First-principles data

Calculations on a sheet of MoSSe [P63mc] (3 layers) with LDA (remark: doubtful) yield an electron affinity of 3.65 eV. With HSE06@PBE, we obtain for a (100)-cut slab of GaAlN<sub>2</sub> (about 10 Å thick ({11-20} on the underlying hexagonal axes)) an electron affinity of 3.18 eV. Calculations on Ga replacing Pb (site 2 of 2) in monoclinic Pb<sub>2</sub>SnSe<sub>3</sub> [C2/m, no. 12] (25% Ga) with LDA yield a unit-cell edge length a of 21.61 Å, a cell parameter along the b axis of 4.168 Å, a length of lattice vector c of 7.235 Å, a mean distance between the dopant and its 6 nearest neighbours of 2.846 Å and a relative change in volume per atom of -4.888 %. Calculations on CdZn3O4 [Amm2] with PBEsol yield a volume per atom of 13.3 Å^3/atom. With LDA, we obtain for a (100)-cut slab of MnP (about 8 Å thick, with As for the outermost P) (remark: doubtful) a mean nearest-neighbour distance of 2.251 Å, a geometric thickness (center to center of the outermost atoms) of 7.460 Å and a d<sub>NN</sub> between a substituted site and the rest of the film of 2.381 Å. Calculations on cubic Ca<sub>6</sub>SnPbO<sub>2</sub> [Fm-3m, no. 225] with LDA (remark: doubtful) yield a polycrystalline shear modulus in the Voigt-Reuss-Hill approximation of 53.24 GPa, a VRH-averaged elastic modulus E of 125.8 GPa, a VRH Poisson's ratio of 0.181, an aggregate compressional wave velocity V<sub>P</sub> of 5.390 km/s, a polycrystalline transverse sound velocity of 3.363 km/s and a θ<sub>D</sub> from the mean sound velocity of 399.2 K. Calculations on the (100) surface of InGa2PAs2 [Imm2] (4.1 Å film) with r2SCAN yield an electron affinity of 3.54 eV. With PBE+D3(BJ), we obtain for a 2D sheet of trigonal SnSSe [P3m1, no. 156] (2 layers) an energy of cleavage of 0.33 J/m². Calculations on Cd3Zn2S5 [Cm] with Stillinger-Weber (force field) yield a volume per atom of 22.7 Å^3/atom. With HSE06@PBE, we obtain for a sheet of WMoO6 [Pm] (1 layer) a theoretical min. direct gap of 3.782 eV. Calculations on a 2D sheet of rhombohedral Sb<sub>2</sub>Te<sub>3</sub> [R-3m, no. 166] (2 layers) with PBE+D3(BJ) yield an energy of cleavage of 0.48 J/m². With r2SCAN, we obtain for AuCo3Sn4 [P2/m] a theoretical VBM–CBM gap of 0.00 eV. With PBEsol, we obtain for ZrTaC2 [P4/mmm] (remark: doubtful) an average DOS within approximately ±0.4 eV of the Fermi level of 0.285 states/eV per atom and an energy relative to the composition-weighted average of ZrC and TaC in their Fm-3m forms of -5.377 meV atom⁻¹. Calculations on the neutral Ga vacancy in rhombohedral GaAl<sub>3</sub>O<sub>6</sub> [R3, no. 146] (40-atom cell, from the pure elements) with PBE yield a formation enthalpy of 8.39 eV. With HSE06@PBE, we obtain for Ga replacing Al (next to 1 As and 3 P) in rhombohedral Al<sub>2</sub>PAs [R3m, no. 160] (1 in 14) a theoretical widest band gap in the vicinity of the Fermi level of 2.054 eV and a theoretical HOMO-LUMO gap of 2.054 eV. Calculations on neutral interstitial N in L12 Fe<sub>3</sub>Ge (32-atom cell, Fe-rich) with PET-OMat-S (machine-learned potential) yield a formation enthalpy of 0.19 eV. Calculations on Te replacing P (9-fold site) in hexagonal LiCo<sub>6</sub>P<sub>4</sub> [P-6m2, no. 187] (25% Te) with SCAN yield an average DOS within approximately ±0.4 eV of the Fermi level of 0.598 states/eV per atom. With HSE06@PBE, we obtain for the (1 0 0) surface plane of monoclinic Li<sub>2</sub>HfO<sub>3</sub> [C2/m, no. 12] (9.3 Å film) a theoretical VBM–CBM gap of 6.13 eV. With PBE, we obtain for B1 PbSe a theoretical VBM–CBM gap of 0.44 eV. In experiments on it, the band gap is 0.27 eV (cubic, 300 K). Calculations on Nb replacing Ti (6-fold site) in 312 MAX phase Ti<sub>3</sub>C<sub>2</sub>Ge (1 in 24) with PET-OMat-S (machine-learned potential) yield an energy of substitution of 0.48 eV. Calculations on the neutral Mo vacancy (site 2 of 3) in monoclinic WMo<sub>3</sub>STe<sub>7</sub> [Pm, no. 6] (48-atom cell, from the pure elements) with PBE+D3(BJ) yield a formation enthalpy of 2.31 eV. With PET-OMAD-S (machine-learned potential), we obtain for rhombohedral NaAlSSe [R3m, no. 160] a lowest zone-center optical phonon frequency (negative if imaginary) of 121.9 cm⁻¹. With PBEsol, we obtain for a Sb substitutional in trigonal Se [P3<sub>1</sub>21, no. 152] (1 in 27) a theoretical HOMO-LUMO gap of 0.000 eV. Calculations on the (0 0 1) surface plane of cubic CoSe<sub>2</sub> (5.8 Å film) with r2SCAN yield an ionization energy of 5.19 eV. With PBEsol, we obtain for a (001)-cut slab of Nb<sub>3</sub>Au<sub>2</sub> (about 8 Å thick, with Hg for the outermost Au) a mean nearest-neighbour distance of 2.861 Å, a geometric thickness (center to center of the outermost atoms) of 6.423 Å and a d<sub>NN</sub> between a substituted site and the rest of the film of 2.957 Å. Calculations on a 2D sheet of monoclinic In<sub>3</sub>GaSe<sub>3</sub>S [Cm, no. 8] (1 layer) with r²SCAN+D3(BJ) (remark: doubtful) yield a hole effective mass (harmonic mean over directions) of 6.253 m0. With CHGNet 0.3.0 (machine-learned potential), we obtain for L10 FePd [P4/mmm] (remark: doubtful: it relaxed to a cell whose proportions differ from the given one's by over 8%) a volume per atom of 13.9 Å^3/atom. With r2SCAN, we obtain for the (0 0 1) surface plane of wolframite-type NiWO<sub>4</sub> (4.9 Å film) a magnetic moment of 0.33 μB per atom. Calculations on hexagonal NbC [P6<sub>3</sub>/mmc, no. 194] with AM05 yield an average DOS within approximately ±0.4 eV of the Fermi level of 0.493 states/eV per atom. With PBE, we obtain for the (11-20) surface plane of rhombohedral CSi<sub>3</sub> [R3m, no. 160] (3.4 Å film) a surface energy of 0.68 J/m². Calculations on the (1 0 1) surface plane of tetragonal TiSb<sub>2</sub> [I4/mcm, no. 140] (10.8 Å film) with PBEsol yield a work function Φ of 4.26 eV. Calculations on a two-dimensional structure of CdMgCl4 with PET-OMat-S (machine-learned potential) yield an enthalpy of formation of -1.66 eV/atom.